First-principles data

Within r²SCAN, orthorhombic TmPdZn intermetallic (Pnma, no. 62) is found to have an ε′(633 nm) of -7.1 and an imaginary part of the dielectric constant at a wavelength of 633 nm of 17.
Within r²SCAN, monoclinic La3B2N3 (P2/m, no. 10) is found to have an ε′(633 nm) of 4.7 and an imaginary part of the dielectric constant at a wavelength of 633 nm of 6.6.